1. Co1 Ni1 Ru2 (R3̄m), -2.4% biaxial strain in the (11-20) plane: PBEsol lattice constant c 24.24 Å, density 11.45 g/cm³, mean distance to the nearest neighbour 2.482 Å, shortest distance from Co to its first shell of neighbours 2.474 Å, longest distance from Co to its first shell of neighbours 2.629 Å, strain normal to the (11-20) plane 1.722 %